{"formula": "ordered MoS1.75Te0.25", "sg": "P3m1", "case": "neutral S monovacancy (site 3 of 7), 36-atom supercell, elemental reference states", "xc": "SOGGA11", "remark": "doubtful: it includes the strain energy of another functional's geometry", "formation energy [eV]": 2.5}
{"formula": "ordered Ta0.5Nb0.5N", "sg": "P-3m1", "case": "neutral Nb monovacancy, 36-atom supercell, elemental reference states", "xc": "LDA", "remark": "doubtful: it includes the strain energy of another functional's geometry", "formation energy [eV]": 3.7}
{"formula": "La3ScZn4", "sg": "P4/mmm", "case": "neutral Zn monovacancy (5-fold site), 32-atom supercell, elemental reference states", "xc": "PBEsol", "formation energy [eV]": 1.2}
{"formula": "NaPdTl2F6", "sg": "I4/mmm", "case": "neutral native F interstitial, 30-atom supercell, elemental reference states", "xc": "HSE06", "remark": "doubtful: it includes the strain energy of another functional's geometry", "formation energy [eV]": -1.9}
{"formula": "Zr2Pt2GaAl", "sg": "P-6m2", "case": "neutral Ga-on-Zr antisite, 36-atom cell, from the pure elements", "xc": "r2SCAN", "formation energy [eV]": 1.5}
{"formula": "LiNb3O8", "sg": "P1", "case": "neutral Nb vacancy (site 3 of 3), 36-atom cell, from the pure elements", "xc": "HSE06", "remark": "doubtful: it includes the strain energy of another functional's geometry", "formation energy [eV]": 13.4}
{"formula": "Hf4CuZn3", "sg": "P4/mmm", "case": "neutral Hf on the Cu site, 32-atom supercell, elemental reference states", "xc": "SevenNet-0 (machine-learned potential)", "formation energy [eV]": 0.7}
{"formula": "In5NP2As2", "sg": "Cm", "case": "neutral native In interstitial, 30-atom supercell, elemental reference states", "xc": "r²SCAN+D3(BJ)-ATM", "remark": "doubtful: it includes the strain energy of another functional's geometry", "formation energy [eV]": 2.2}
{"formula": "Pb3CdSn3Te7", "sg": "P1", "case": "neutral Te monovacancy (site 7 of 7), 28-atom supercell, elemental reference states", "xc": "PBEsol", "formation energy [eV]": 2.0}
{"formula": "Na3GaF6", "sg": "R-3", "case": "neutral F interstitial, 30-atom cell, from the pure elements", "xc": "r2SCAN", "formation energy [eV]": 0.7}
{"formula": "YGe", "sg": "C2/c", "case": "neutral C interstitial, supercell size: 32 atoms, chemical potential limit: Ge-rich", "xc": "HSE06", "remark": "doubtful: it includes the strain energy of another functional's geometry", "formation energy [eV]": 2.0}
{"formula": "Cu4Zn3", "sg": "I4/mmm", "case": "neutral Cu vacancy (next to 8 Cu and 6 Zn), 35-atom cell, Zn-rich", "xc": "PET-OMAD-S (machine-learned potential)", "formation energy [eV]": 0.4}